compound	space group	system	functional	remark	segregation energy to the dislocation, sign chosen so that positive means attraction [eV]
molybdenum (Mo)	Im-3m, no. 229	N_i at the ⟨100⟩ edge dislocation, slip vector ⟨100⟩ on (011), line sense along ⟨011⟩, one defect per 8.9 Å of dislocation length	DFT (PBEsol)	the same calculation in r2SCAN missed its lab check in other metals	2.57